Calculated properties

quadruple perovskite SrCu3Sn4O12, gap: HSE06, wavelength: 325, period: 89, width: 27, height: 134 by r²SCAN+U with the gap of HSE06, with independent particles → n (film, λ = 325 nm) 2.48, extinction coefficient κ of the film at a wavelength of 325 nm 0.07